r2SCAN+rVV10 gives butanethiol adsorbed on TiN(111) with NH adsorbed at full coverage in the would-be N positions of the next layer (0.93 nm² surface unit cell) a minimum S(molecule)–H(surface) distance of 2.70 Å and a total Bader charge of the adsorbed molecule of -0.01 e. r2SCAN+rVV10 predicts that 1,2-ethanedithiol adsorbed on methylated amorphous SiO2 with 2.8 Si-CH3/nm² and 1.4 OH/nm² (model of SiOCH) (1.45 nm² surface unit cell) (remark: one patch of a glass that a learned potential made; the slab may have a lower form) has a minimum S(molecule)–H(surface) distance of 2.28 Å and a total Bader charge of the adsorbed molecule of 0.07 e.